Formula & Theory & Remark & Threshold-voltage change (ΔVTH) [V] & Thickness gain [Å] & per-cation energy referenced to the corresponding crystalline oxide [eV] \\
\hline
a-SiO2/largely crystalline HfO2 with a layer of (Gd,Li)Ox, Gd:Li = 75:25 & DFT (r2SCAN) & a learned potential made the glass & -0.629 & 2.178 & -0.267 \\
amorphous SiO2/largely crystalline HfO2 with an oxide layer of 75% Ce and 25% Ga & DFT (r2SCAN) & a learned potential made the glass & -0.463 & 2.789 & 0.551 \\
a-SiO2/largely crystalline HfO2 with a layer of (Y,B)Ox, Y:B = 75:25 & DFT (r2SCAN) & a learned potential made the glass & -0.289 & 2.427 & -0.055 \\
a-SiO2/largely crystalline HfO2 with a layer of (Tm,Zr)Ox, Tm:Zr = 50:50 & DFT (r2SCAN) & a learned potential made the glass & -0.135 & 2.584 & 0.281 \\
amorphous SiO2/largely crystalline HfO2 with an oxide layer of 50% Ba and 50% Bi & DFT (r2SCAN) & a learned potential made the glass & -1.156 & 3.132 & -0.973 \\
a-SiO2/largely crystalline HfO2 with a layer of (Tb,Ti)Ox, Tb:Ti = 75:25 & DFT (r2SCAN) & a learned potential made the glass & -0.257 & 2.535 & -0.107 \\
a-SiO2/largely crystalline HfO2 with a layer of (Rb,Ga)Ox, Rb:Ga = 75:25 & DFT (r2SCAN) & a learned potential made the glass & -1.394 & 2.708 & -1.465 \\
amorphous SiO2/largely crystalline HfO2 with an oxide layer of 75% La and 25% Sm & DFT (r2SCAN) & a learned potential made the glass & -0.629 & 2.916 & -0.456 \\